Computed values

a trigonal Ti<sub>3</sub>Pt<sub>2</sub>NiGe<sub>3</sub>(11-20) slab in P3m1 (film thickness 4.1 Å) was studied in DFT-r2SCAN, where its calculated E<sub>gap</sub> equals 0.2 eV. The (010) surface of ScBi3Se6 in P21/m (8.0 Å film) was studied in DFT-PBEsol, where its ionization energy equals 5.3 eV. N incorporated on the O sublattice (NO) in tetragonal Cs<sub>2</sub>MoOCl<sub>5</sub> in I4mm (1 of 4 replaced) was studied in DFT-r2SCAN, where its a equals 7.187 Å, its lattice parameter c equals 10.54 Å, its mean nearest-neighbor distance d<sub>NN</sub> of the dopant site equals 1.645 Å and its change in average atomic volume equals -0.154 %. A neutral Sn antisite on the Pt site (SnPt) (site 1 of 2) in a sheet of SnPt<sub>3</sub>S<sub>8</sub> (supercell size: 36 atoms) was studied in TASK, where its calculated max. energy gap near E<sub>F</sub> equals 2.148 eV and its calculated gap between the highest occupied and lowest unoccupied levels equals 2.148 eV. Within MACE-MPA-0 (machine-learned potential), LaPd2Au in Pmma (remark: without LO-TO splitting) is found to have a highest Γ-point phonon frequency of 197 cm^-1. Within rVV10, Li2ThBr6 in P-31m (remark: without LO-TO splitting) is found to have a highest Γ-point phonon frequency of 237 cm^-1. Within PET-MAD-S 1.6 (machine-learned potential), monoclinic FrCdI<sub>3</sub> in C2/m (remark: without LO-TO splitting) is found to have a highest Γ-point phonon frequency of 169 cm^-1. a monoclinic Sn<sub>2</sub>Ge<sub>3</sub>Te<sub>5</sub>(010) slab in Cm (film thickness 8.5 Å) was studied in DFT-HSE06 (remark: doubtful: it includes the strain energy of another functional's geometry), where its surface energy σ equals 0.2 J m-2. tetragonal Mn<sub>3</sub>N<sub>2</sub> in P4/mmm was studied in DFT-r2SCAN, where its a equals 2.962 Å and its lattice parameter c equals 12.06 Å. monoclinic CsMoO<sub>3</sub> in P2<sub>1</sub>/m was studied in DFT-PBEsol, where its formation enthalpy equals -2.1 eV per atom. a trigonal LaMnSbO<sub>6</sub>(11-20) slab in P312 (film thickness 7.7 Å) was studied in TASK, where its E<sub>vac</sub> − E<sub>CBM</sub> equals 4.9 eV. Within rVV10, monoclinic Sb<sub>2</sub>SeS<sub>3</sub> in Cm (remark: doubtful) is found to have a directionally averaged hole effective mass (harmonic mean) of 0.300 m0.